When N substituting for O in AuInO2 (R-3m) (12.5% N) is calculated with DFT (PBEsol), the DOS near E_F (about ±0.4 eV) is 0.351 states/eV per atom.
We ran DFT (r2SCAN) on tetragonal Al2AsN (No. 123) (remark: doubtful) and found that its DOS near E_F (about ±0.4 eV) is 0.113 states/eV per atom.